Calculated properties

crystal	system	functional	remark	segregation energy from a substitutional site in bulk IrAl (negative if bound) (most stable site) [eV]
Ti substituting for Ir at the Σ5 (310)[001] symmetric tilt grain boundary in IrAl with the CsCl structure	solute coverage of one atom per 0.85 nm²	DFT (r2SCAN)	not checked against measurements	-1.32